With SCAN+rVV10, we obtain for CuIrS2(100) (space group C2/m, #12) (11.7 Å thick film) an EA of 3.51 eV.
With r²SCAN+SOC, we obtain for the (101) surface of Ca3W2N6 (space group I4/mmm) (3.8 Å film) an EA of 2.41 eV.
Calculations on a (110) slab of Cs2NaTiCl6 (thickness of about 11 Å, with substitution of the outermost Cl by Br) with HSE06 yield an EA of 3.97 eV.
Calculations on the (010) surface of In5N2P3 (space group Cm) (7.8 Å film) with r²SCAN+D4 yield an EA of 4.31 eV.